Simulation summary

r2SCAN+rVV10 shifted to the HSE06 gap run on C13H11N3O3 (Pc) finished: computed E_onset − Eg = 0.06 eV, photon energy hν at the 10 per micron onset of direct absorption = 2.17 eV, α_direct at λ = 589 nm = 0.00 per μm, ideal PCE at 0.5 μm absorber thickness (direct transitions only) = 19.1 %
r2SCAN run on erbium cobalt boride (Er2Co7B3) (P6/mmm) finished: average QTAIM charge of Er = 1.56 e, average QTAIM charge of Co = -0.24 e, average QTAIM charge of B = -0.48 e
r2SCAN run on HfVAl2 intermetallic (P4/mmm) finished: plasma frequency = 3.51 eV, RMS Fermi velocity = 4.30 ×10⁵ m/s, ρ0λ product = 18.5 ×10⁻¹⁶ Ω m², minimum plasma energy ħω_p = 3.27 eV, maximum Drude plasma frequency = 3.93 eV, ρλ product along the best axis = 16.7 ×10⁻¹⁶ Ω m²
HSE06 run on Ni4As3Se5 (R3) finished: maximum absolute site-projected moment within Ni spheres = 1.20 μB, maximum absolute site-projected moment within As spheres = 0.13 μB